{"formula": "single gold adatom at a close-packed step of Nb(110)", "xc": "transition-state theory on RPBE with PBEsol's prefactor", "remark": "the same calculation in r2SCAN+rVV10 missed its lab check on barriers; the slab's magnetism may be an artefact", "rate per path of hopping along the step's foot (25 °C) [s⁻¹]": 6.7e+06, "rate per path of hopping along the step's foot (100 °C) [s⁻¹]": 8e+07, "rate per path of hopping along the step's foot (250 °C) [s⁻¹]": 1.3e+09, "rate per path of hopping along the step's foot (400 °C) [s⁻¹]": 6.3e+09}
{"formula": "a single Pt adatom at an A step (with a square microfacet) of Os(0001)", "xc": "transition-state theory on PBEsol with r2SCAN+rVV10's prefactor", "remark": "the same calculation in r2SCAN+rVV10 missed its lab check on barriers", "rate per path of hopping along the step's foot (25 °C) [s⁻¹]": 3.1e-05, "rate per path of hopping along the step's foot (100 °C) [s⁻¹]": 0.088, "rate per path of hopping along the step's foot (250 °C) [s⁻¹]": 750, "rate per path of hopping along the step's foot (400 °C) [s⁻¹]": 110000}
{"formula": "one Ni adatom at the triangular-microfaceted B step of the Au(111) surface", "xc": "transition-state theory on r2SCAN+rVV10", "remark": "this method missed its lab check on barriers; the adatom is metastable, as it's lower once it enters or rearranges the surface", "rate per path of hopping along the step's foot (25 °C) [s⁻¹]": 1.9e+07, "rate per path of hopping along the step's foot (100 °C) [s⁻¹]": 2e+08, "rate per path of hopping along the step's foot (250 °C) [s⁻¹]": 2.9e+09, "rate per path of hopping along the step's foot (400 °C) [s⁻¹]": 1.3e+10}
{"formula": "single Cr adatom at an A step (with a square microfacet) of Al(111)", "xc": "transition-state theory on RPBE with r2SCAN+rVV10's prefactor", "remark": "the same calculation in r2SCAN+rVV10 missed its lab check on barriers", "rate per path of hopping along the step's foot (25 °C) [s⁻¹]": 2.5e+06, "rate per path of hopping along the step's foot (100 °C) [s⁻¹]": 4.4e+07, "rate per path of hopping along the step's foot (250 °C) [s⁻¹]": 1.2e+09, "rate per path of hopping along the step's foot (400 °C) [s⁻¹]": 7.2e+09}
{"formula": "one Mn adatom at the triangular-microfaceted B step of the Rh(111) surface", "xc": "transition-state theory on RPBE with PBEsol's prefactor", "remark": "the same calculation in r2SCAN+rVV10 missed its lab check on barriers", "rate per path of hopping along the step's foot (25 °C) [s⁻¹]": 1e+07, "rate per path of hopping along the step's foot (100 °C) [s⁻¹]": 1.2e+08, "rate per path of hopping along the step's foot (250 °C) [s⁻¹]": 2e+09, "rate per path of hopping along the step's foot (400 °C) [s⁻¹]": 9.8e+09}
{"formula": "single Mo adatom at an A step (with a square microfacet) of Mg(0001)", "xc": "transition-state theory on r2SCAN+rVV10", "remark": "this method missed its lab check on barriers; the adatom is metastable, as it's lower once it enters or rearranges the surface", "rate per path of hopping along the step's foot (25 °C) [s⁻¹]": 1.8e+06, "rate per path of hopping along the step's foot (100 °C) [s⁻¹]": 3e+07, "rate per path of hopping along the step's foot (250 °C) [s⁻¹]": 7.8e+08, "rate per path of hopping along the step's foot (400 °C) [s⁻¹]": 4.7e+09}
{"formula": "single bismuth adatom at a close-packed step of Pt(100)", "xc": "transition-state theory on PBEsol with r2SCAN+rVV10's prefactor", "remark": "the same calculation in r2SCAN+rVV10 missed its lab check on barriers", "rate per path of hopping along the step's foot (25 °C) [s⁻¹]": 5200, "rate per path of hopping along the step's foot (100 °C) [s⁻¹]": 280000, "rate per path of hopping along the step's foot (250 °C) [s⁻¹]": 2.6e+07, "rate per path of hopping along the step's foot (400 °C) [s⁻¹]": 3.2e+08}
{"formula": "single tantalum adatom at a close-packed step of V(110)", "xc": "transition-state theory on r2SCAN+rVV10 with PBEsol's prefactor", "remark": "this method missed its lab check on barriers; the adatom is metastable, as it's lower once it enters or rearranges the surface; the program warned about an electronic state", "rate per path of hopping along the step's foot (25 °C) [s⁻¹]": 960000, "rate per path of hopping along the step's foot (100 °C) [s⁻¹]": 1.8e+07, "rate per path of hopping along the step's foot (250 °C) [s⁻¹]": 4.8e+08, "rate per path of hopping along the step's foot (400 °C) [s⁻¹]": 3e+09}
{"formula": "one Zn adatom at the triangular-microfaceted B step of the Hf(0001) surface", "xc": "transition-state theory on RPBE with PBEsol's prefactor", "remark": "the same calculation in r2SCAN+rVV10 missed its lab check on barriers; the program warned about an electronic state", "rate per path of hopping along the step's foot (25 °C) [s⁻¹]": 260000, "rate per path of hopping along the step's foot (100 °C) [s⁻¹]": 6.2e+06, "rate per path of hopping along the step's foot (250 °C) [s⁻¹]": 2.3e+08, "rate per path of hopping along the step's foot (400 °C) [s⁻¹]": 1.7e+09}
{"formula": "single Sn adatom at an A step (with a square microfacet) of Ni(111)", "xc": "transition-state theory on r2SCAN+rVV10 with RPBE's prefactor", "remark": "this method missed its lab check on barriers", "rate per path of hopping along the step's foot (25 °C) [s⁻¹]": 4.5e+07, "rate per path of hopping along the step's foot (100 °C) [s⁻¹]": 3.9e+08, "rate per path of hopping along the step's foot (250 °C) [s⁻¹]": 4.6e+09, "rate per path of hopping along the step's foot (400 °C) [s⁻¹]": 1.8e+10}
{"formula": "single palladium adatom at a close-packed step of Ag(100)", "xc": "transition-state theory on RPBE with r2SCAN+rVV10's prefactor", "remark": "the same calculation in r2SCAN+rVV10 missed its lab check on barriers", "rate per path of hopping along the step's foot (25 °C) [s⁻¹]": 1.5e+06, "rate per path of hopping along the step's foot (100 °C) [s⁻¹]": 2.7e+07, "rate per path of hopping along the step's foot (250 °C) [s⁻¹]": 7.7e+08, "rate per path of hopping along the step's foot (400 °C) [s⁻¹]": 4.9e+09}
{"formula": "single Nb adatom at an A step (with a square microfacet) of Re(0001)", "xc": "transition-state theory on r2SCAN+rVV10", "remark": "this method missed its lab check on barriers", "rate per path of hopping along the step's foot (25 °C) [s⁻¹]": 44000, "rate per path of hopping along the step's foot (100 °C) [s⁻¹]": 1.7e+06, "rate per path of hopping along the step's foot (250 °C) [s⁻¹]": 1.1e+08, "rate per path of hopping along the step's foot (400 °C) [s⁻¹]": 1.2e+09}
{"formula": "one Au adatom at the triangular-microfaceted B step of the Zr(0001) surface", "xc": "transition-state theory on PBEsol", "remark": "the same calculation in r2SCAN+rVV10 missed its lab check on barriers", "rate per path of hopping along the step's foot (25 °C) [s⁻¹]": 2.3e+07, "rate per path of hopping along the step's foot (100 °C) [s⁻¹]": 2e+08, "rate per path of hopping along the step's foot (250 °C) [s⁻¹]": 2.3e+09, "rate per path of hopping along the step's foot (400 °C) [s⁻¹]": 8.7e+09}
{"formula": "a single Al adatom at an A step (with a square microfacet) of Ti(0001)", "xc": "transition-state theory on RPBE with PBEsol's prefactor", "remark": "the same calculation in r2SCAN+rVV10 missed its lab check on barriers", "rate per path of hopping along the step's foot (25 °C) [s⁻¹]": 3.1e+06, "rate per path of hopping along the step's foot (100 °C) [s⁻¹]": 5.3e+07, "rate per path of hopping along the step's foot (250 °C) [s⁻¹]": 1.4e+09, "rate per path of hopping along the step's foot (400 °C) [s⁻¹]": 8.4e+09}
{"formula": "one Sb adatom at the triangular-microfaceted B step of the Pd(111) surface", "xc": "transition-state theory on r2SCAN+rVV10 with PBEsol's prefactor", "remark": "this method missed its lab check on barriers; the slab's magnetism may be an artefact", "rate per path of hopping along the step's foot (25 °C) [s⁻¹]": 59, "rate per path of hopping along the step's foot (100 °C) [s⁻¹]": 7700, "rate per path of hopping along the step's foot (250 °C) [s⁻¹]": 2e+06, "rate per path of hopping along the step's foot (400 °C) [s⁻¹]": 4.3e+07}